[DFT (PBEsol)] hexagonal LaLuNi₆Cu₄ in #191: E_f = -0.25 eV/atom
[MS1] cubic SrCaSc₄O₈ in #216: theoretical band-gap energy = 4.27 eV
[DFT (PBEsol)] tetragonal NiCu₂ in #139: lowest zone-centre optic mode frequency (negative when imaginary) = 165.7 1/cm
[r2SCAN+D3(BJ)] tetragonal InGa₂PAs₂ in #119: conduction-band effective mass = 0.06 mₑ